crystal & symmetry & theory & result \\
\hline
Sc₈Zr₂ZnIn & I4/mmm, no. 139 & MACE-MPA-0 (machine-learned potential) & elastic constant C44 49.91 GPa; Poisson's ratio (Hill average) 0.248; longitudinal speed of sound in a polycrystal 4.797 km/s; transverse speed of sound in a polycrystal 2.778 km/s; elastic Debye temperature 321.1 K \\
CdAu₅Al & P4/mmm, no. 123 & PET-OMat-S (machine-learned potential) & elastic constant C44 34.15 GPa; Poisson's ratio (Hill average) 0.399; longitudinal speed of sound in a polycrystal 3.107 km/s; transverse speed of sound in a polycrystal 1.272 km/s; elastic Debye temperature 161.5 K \\
CsIrSe2 & R3m & SevenNet-l3i5 (machine-learned potential) & elastic constant C44 19.18 GPa; Poisson's ratio (Hill average) 0.328; longitudinal speed of sound in a polycrystal 3.458 km/s; transverse speed of sound in a polycrystal 1.748 km/s; elastic Debye temperature 195.2 K \\
RbKSe & P4/nmm, no. 129 & PET-OMat-S (machine-learned potential) & elastic constant C44 5.36 GPa; Poisson's ratio (Hill average) 0.302; longitudinal speed of sound in a polycrystal 2.773 km/s; transverse speed of sound in a polycrystal 1.476 km/s; elastic Debye temperature 145.1 K \\
BaIrAsO6 & P312 & GGA-PBEsol & elastic constant C44 35.39 GPa; largest spin moment on one atom 0.885 μB; Poisson's ratio (Hill average) 0.324; longitudinal speed of sound in a polycrystal 5.026 km/s; transverse speed of sound in a polycrystal 2.563 km/s; elastic Debye temperature 352.1 K \\
Zr₃AgZn₂ & P4/mmm, no. 123 & PET-MAD-S 1.6 (machine-learned potential) & elastic constant C44 54.71 GPa; Poisson's ratio (Hill average) 0.396; longitudinal speed of sound in a polycrystal 4.288 km/s; transverse speed of sound in a polycrystal 1.778 km/s; elastic Debye temperature 224.9 K \\
Ti₂FeIr₂CuGa₂ & P4̄m2, no. 115 & MACE-MPA-0 (machine-learned potential) & elastic constant C44 102.5 GPa; Poisson's ratio (Hill average) 0.355; longitudinal speed of sound in a polycrystal 4.885 km/s; transverse speed of sound in a polycrystal 2.318 km/s; elastic Debye temperature 323.3 K \\
WMnAl & I4mm & MACE-MPA-0 (machine-learned potential) & elastic constant C44 104.1 GPa; Poisson's ratio (Hill average) 0.332; longitudinal speed of sound in a polycrystal 5.133 km/s; transverse speed of sound in a polycrystal 2.576 km/s; elastic Debye temperature 360.2 K \\